Computed values

1. RhPb2 [I4/mcm], (101) face, 4.4 Å thick film: optB88-vdW density of states within about 0.2 eV of the Fermi energy 0.832 states/eV per atom
2. In4P2AsSb [P-4m2], neutral antimony-on-arsenic antisite, biaxially strained by -0.75% in the (001) plane, cell of 32 atoms: DFT-LDA theoretical occupied-unoccupied gap 0.000 eV
3. NaLiCu2O2 [Immm]: DFT (PBEsol) mean interatomic distance between sodium and its 4 nearest neighbouring atoms 2.268 Å
4. Sn4SiGe5 [R3m]: rev-vdW-DF2 density of states within about 0.4 eV of the Fermi energy 0.141 states/eV per atom, VRH shear modulus G 26.88 GPa, Hill Young's modulus E_H 67.21 GPa, c11 81.64 GPa, c12 27.05 GPa, c13 23.77 GPa